Computed values

With PBEsol+D3, we obtain for NaLiCdSnS3Se (space group P1) an electron band mass of 0.23 m_e.

With WC, we obtain for Zn2LaCu (space group F-43m) a density of states within about 0.2 eV of the Fermi energy of 0.432 states/eV per atom and a ⟨v_F⟩ of 4.806 10⁵ m/s.

Calculations on TaW5Ti2 (space group I4/mmm) with DFT-r2SCAN yield a ρ_ph(300 K) in the ab plane of 12.85 μΩ·cm, a phonon-limited resistivity along the c axis at room temperature of 12.69 μΩ·cm, an electron-phonon coupling strength λ of 0.647 and an average distance an electron travels between collisions at room temperature of 5.017 nm.

With DFT-PBEsol, we obtain for GaAlO3 (space group Cm) (remark: doubtful: it relaxed to a cell whose proportions differ from the given one's by over 8%) an elastic Debye temperature θ_D of 547.9 K.

With DFT-HSE06, we obtain for Cu2Zn3 (space group R-3m) a density of states within about 0.2 eV of the Fermi energy of 0.184 states/eV per atom.

Calculations on Mg2Pd2Zn (space group Immm) with DFT-PBEsol yield a cell volume per atom of 16.9 Å³/atom.

With DFT-HSE06, we obtain for stannite Cu2CdGeS4 a computed energy gap of 1.60 eV. In the lab, Cu2CdGeS4 (orthorhombic, Pmn21) shows a band gap of 2.05 eV.

Calculations on CdHg3Se4 (space group Pm-3m) with DFT-r2SCAN yield a density of 9.107 g/cm^3, a ⟨d_NN⟩ of 2.863 Å, a length of lattice vector a of 5.727 Å, an average nearest-neighbor distance around Cd (CN = 6) of 2.863 Å and an average nearest-neighbor distance around Hg (CN = 6) of 2.863 Å.

Calculations on Ga5Al2As4Sb3 (space group R3m) with DFT-r2SCAN yield a length of lattice vector a of 4.158 Å, a cell length c of 71.35 Å, a density of 4.977 g/cm^3, a ⟨d_NN⟩ of 2.506 Å, a shortest Al–neighbor distance in the first coordination shell of 2.460 Å and a longest Al bond length in the first coordination shell of 2.672 Å.

With DFT-HSE06, we obtain for famatinite-type Cu3AsSe4 (+1.5% shear strain between [110] and [001]) (remark: doubtful) a computed energy gap of 0.38 eV. As measured, unstrained Cu3AsSe4 (I-42m) has a band gap of 0.88 eV (298 K).

With SOGGA11, we obtain for LaScIn4 (space group P6/mmm) a cell volume per atom of 26.9 Å³/atom.

Calculations on Ag2SbGaO4 (space group P-3m1) with MACE-MPA-0 (machine-learned potential) yield a Voigt–Reuss–Hill shear modulus of 25.15 GPa, an E_Hill of 69.64 GPa, a single-crystal elastic constant C11 of 115.6 GPa, a single-crystal elastic constant C12 of 72.00 GPa, a single-crystal elastic constant C13 of 78.16 GPa and a single-crystal elastic constant C33 of 290.7 GPa.

Calculations on BeCd3S2Se2 (space group R3m) with HISS yield a cell volume per atom of 19.4 Å³/atom.

Calculations on γ-CsPbI3 (space group Pnma) (-0.8% uniaxial strain along [100]) with DFT-PBEsol yield an E_strain of 0.077 meV/atom and a tension-positive uniaxial stress of -0.075 GPa.

Calculations on CsRbAu2 (space group P4/mmm) with DFT-r2SCAN yield a hole eff. mass (directional harmonic avg.) of 0.193 m_e.

With DFT-HSE06, we obtain for TaMoAs2 (space group Imm2) (-1% biaxial strain in the (100) plane) a computed energy gap of 0.00 eV.

Calculations on AgNi2AlO4 (space group I-42m) (+1.2% biaxial strain in the (110) plane) with DFT-PBEsol yield a cell volume per atom of 11.6 Å³/atom.

Calculations on W3Mo3Ru2 (space group P-4m2) with DFT-r2SCAN yield a cell volume per atom of 15.3 Å³/atom.

With PET-OMAD-S (machine-learned potential), we obtain for LaPt3Ga4 (space group P4/mmm) a B_0 of 117 GPa.

Calculations on CaLa2AuAl3Ge2 (space group Amm2) with DFT-PBEsol yield an electrical resistivity at 300 K of 86.1 μΩ·cm.

Calculations on TaNb3RuN5 (space group P3m1) with DFT-r2SCAN yield a density of states within about 0.2 eV of the Fermi energy of 0.414 states/eV per atom.

With DFT-HSE06, we obtain for Ge5Si3 (space group Cm) (+2% biaxial strain in the (010) plane) a computed minimum vertical band gap of 1.157 eV, an E_strain of 10.16 meV/atom and a ⟨σ_∥⟩ (tension positive) of 3.632 GPa.

With DFT-HSE06, we obtain for Hf3MoCN3 (space group Pm-3m) a computed energy gap of 0.00 eV.

With DFT (LDA), we obtain for Ti2Se3Te (space group P-6m2) a density of states within about 0.4 eV of the Fermi energy of 0.691 states/eV per atom.